Zr6Al4N3 (zirconium aluminum nitride) (space group Cmcm); r2SCAN; elastic shear modulus 97 GPa; tensile modulus 240 GPa
InAl3Sb3As (space group Pmc2_1); r2SCAN; elastic shear modulus 31 GPa; tensile modulus 78 GPa
Mo2Tc2C3 (molybdenum technetium carbide) (space group P6_3/mmc); r2SCAN; elastic shear modulus 231 GPa; tensile modulus 570 GPa
TlIn2Ga2O6(AsO4) (space group R-3); r2SCAN; elastic shear modulus 59 GPa; tensile modulus 156 GPa